Calculated properties

MgZnO₂ (Pmn2₁, orthorhombic), under biaxial strain of +1.6% in the (001) plane, other dimensions fixed by PET-OMat-S (machine-learned potential) → elastic strain energy 5.438 meV per atom, average in-plane normal stress (+ tensile, − compressive) 4.289 GPa
YLuCl₆ (C2, monoclinic), uniaxial [100] strain of -1% by PBE+D3(BJ) → elastic strain energy 0.194 meV per atom, uniaxial stress (+ tensile, − compressive) -0.211 GPa
Pt₃Te₂, sheet, biaxial strain ε_∥ = -1% by PET-OMat-S (machine-learned potential) → elastic strain energy 3.062 meV per atom, average in-plane stress (tensile positive) -1.948 N/m
CdZnSn2O6 (R3), +3.6% shear strain between [0001] and [11-20] by MACE-MPA-0 (machine-learned potential) → elastic strain energy 0.943 meV per atom, shearing stress (τ) 0.677 GPa
ScInSi₂O₇ (C2, monoclinic), under biaxial strain of +2% in the (001) plane, other dimensions fixed by PBEsol → elastic strain energy 9.628 meV per atom, average in-plane normal stress (+ tensile, − compressive) 6.697 GPa
WGeSi₂O₈ (C2/m, monoclinic), uniaxial [010] strain of +0.5% by PBEsol → elastic strain energy 0.246 meV per atom, uniaxial stress (+ tensile, − compressive) 2.019 GPa
SnGeO₄ (I4̄m2, tetragonal), uniaxial [001] strain of +1.2% by PBE+D3(BJ) → elastic strain energy 0.789 meV per atom, uniaxial stress (+ tensile, − compressive) 1.597 GPa
Al₂InGa₃As₆ (P31m, trigonal), +1.6% isotropic strain within the (0001) plane by PBEsol → elastic strain energy 5.564 meV per atom, average in-plane normal stress (+ tensile, − compressive) 2.304 GPa